DFT (LDA) gives In-doped rocksalt GaN with 25% of the cation sites substituted (relaxed lattice parameters and positions (zero stress), one Ga36In12N48 SQS, no configurational averaging) (remark: not checked against measurements) a lattice constant a of 4.352 Å.
DFT (LDA) predicts that KNbO3 with the perovskite structure ((001) layer biaxially strained by 0%, R3m space group, pseudocubic a axis no longer than b) (remark: not checked against measurements) has a lattice constant a of 3.964 Å, a lattice constant b of 3.964 Å, a lattice constant c of 3.964 Å, a volume per formula unit of 62.29 Å³, a mean bond angle at the anions that join octahedra of 173.4 degrees and a largest deviation of a cell angle from 90° of 0.1 degrees.